First-principles data

At the PBE level, TbOH [No. 216] (remark: 4f moments left out) shows a magnetic moment of 0.00 μB per atom.
At the r²SCAN+U level, CdHfF₆ [No. 148] shows a calculated band-gap energy of 6.55 eV.
According to r²SCAN, ZrTa₃N₂ [No. 157] has a magnetic moment of 0.00 μB per atom.
According to HSE06, SrLu₂Te₄ [No. 12] has a calculated minimum direct band gap of 1.82 eV.
At the r²SCAN level, AgBiS₂ [No. 166] shows an ε∞ (r2SCAN) of 15.01.
According to r²SCAN, BaPd₄CuPb₃ [No. 63] has a V/N of 22.7 Å³ per atom.
According to HSE06, NaNO [C2/m] has a V/N of 11.9 Å³ per atom.
According to r²SCAN+U, elpasolite Rb₂NaVF₆ has a compression modulus of 48 GPa.
At the PBE level, Mn2SnO6 [P42/mnm] shows a formation enthalpy of -1.60 eV atom⁻¹.
When Mn3Ge (D0_22, I4/mmm) is measured, the saturation moment per atom is 0.23 μB (298 K, composition Mn3.4Ge). According to r²SCAN, Cu3Au-type Mn₃Ge has a magnetic moment of 0.00 μB per atom.
At the HSE06 level, CsCuZn₂Se₃ [No. 194] shows a V/N of 25.5 Å³ per atom.
According to HSE06, HoAgSe₂ [No. 14] (remark: 4f levels left out) has a calculated band-gap energy of 1.59 eV.